Simulation summary

Q: What does HSE06 hybrid DFT give for the (100) surface of CaAg2GeSi (space group I4mm) (6.4 Å film)?
A: The DOS near EF (about ±0.2 eV) is 0.260 states/eV per atom.

Q: What does HSE06 hybrid DFT give for LaY4Se5 (space group R-3m)?
A: The theoretical E_gap is 0.00 eV.

Q: What does HSE06 hybrid DFT give for the neutral In vacancy (6-fold site) in PtAu3In2 (space group C2/m) (36-atom simulation cell)?
A: The DOS near EF (about ±0.4 eV) is 0.284 states/eV per atom.

Q: What does HSE06 hybrid DFT give for the neutral Te vacancy in MgCd2S2Te (space group P3m1) (24-atom simulation cell)?
A: The theoretical maximum gap around the Fermi energy is 1.572 eV and the theoretical gap between the highest occupied and lowest unoccupied levels is 1.572 eV.